Simulation summary

Task: estimate the DFT-r2SCAN result for orthorhombic SnGa (Cmcm).
Answer: permittivity at 633 nm (ε1) -35 and permittivity at 633 nm (ε2) 27

Q: What does r²SCAN+rVV10 give for rhombohedral ordered HgTe0.5S0.5 (R3m)?
A: The permittivity at 633 nm (ε1) is 12 and the permittivity at 633 nm (ε2) is 8.0.

Q: What does DFT-r2SCAN give for hexagonal Nb4C2BiAs (P-6m2)?
A: The permittivity at 633 nm (ε1) is -0.19 and the permittivity at 633 nm (ε2) is 22.

Q: What does DFT-r2SCAN give for YPd5Ga7 (Imm2)?
A: The permittivity at 633 nm (ε1) is -4.8 and the permittivity at 633 nm (ε2) is 17.

Task: estimate the DFT-r2SCAN result for tetragonal Y3LaB24 (P4/mmm).
Answer: permittivity at 633 nm (ε1) 1.2 and permittivity at 633 nm (ε2) 1.1

Task: estimate the DFT-r2SCAN result for tetragonal Au3Mg5 (I4/mcm).
Answer: permittivity at 633 nm (ε1) -24 and permittivity at 633 nm (ε2) 19

Task: estimate the DFT-r2SCAN result for YbRuIrGe2 (I-4m2).
Answer: permittivity at 633 nm (ε1) 3.4 and permittivity at 633 nm (ε2) 16

Q: What does DFT-r2SCAN give for hexagonal Al4Pd6Ca (P-6m2)?
A: The permittivity at 633 nm (ε1) is -6.1 and the permittivity at 633 nm (ε2) is 14.

Q: What does DFT-r2SCAN give for tetragonal Pd5YCaP2 (P4/mmm)?
A: The permittivity at 633 nm (ε1) is -5.2 and the permittivity at 633 nm (ε2) is 23.

Task: estimate the DFT-r2SCAN result for orthorhombic Rh4Sc5Si6 (Immm).
Answer: permittivity at 633 nm (ε1) 7.6 and permittivity at 633 nm (ε2) 14

Task: estimate the r²SCAN+rVV10 result for hexagonal In3Te (P63/mmc).
Answer: permittivity at 633 nm (ε1) -16 and permittivity at 633 nm (ε2) 37

Q: What does DFT-r2SCAN give for orthorhombic ordered Mg1.5Zn1.5Au (Cmcm)?
A: The permittivity at 633 nm (ε1) is -16 and the permittivity at 633 nm (ε2) is 15.

Task: estimate the DFT-r2SCAN result for orthorhombic Sn2Ni3Ca2 (Pmma).
Answer: permittivity at 633 nm (ε1) -3.2 and permittivity at 633 nm (ε2) 14

Q: What does DFT-r2SCAN give for SrPd2AlSn (P4/nmm)?
A: The permittivity at 633 nm (ε1) is -8.8 and the permittivity at 633 nm (ε2) is 7.6.

Task: estimate the r²SCAN+rVV10 result for monoclinic BiGaIn (P21/m).
Answer: permittivity at 633 nm (ε1) -32 and permittivity at 633 nm (ε2) 30

Q: What does DFT-r2SCAN give for Na2Ag3Cd (R-3m)?
A: The permittivity at 633 nm (ε1) is -18 and the permittivity at 633 nm (ε2) is 6.8.